Calculated properties

With DFT (PBEsol), we obtain for the (100) surface of KLaTi2O6 (I-42m) (10.9 Å film) a calculated Eg of 2.45 eV.

Calculations on a gallium-on-silicon substitution (GaSi) in Ge2SiN4 (Imma) (substituted fraction x = 1/4) with DFT (PBEsol) yield a unit cell dimension a of 5.716 Å, a length of lattice vector b of 5.758 Å, a lattice constant c of 8.125 Å, an average distance from the dopant site to its 6 nearest neighbors of 2.031 Å and a change in average atomic volume of 1.971 %.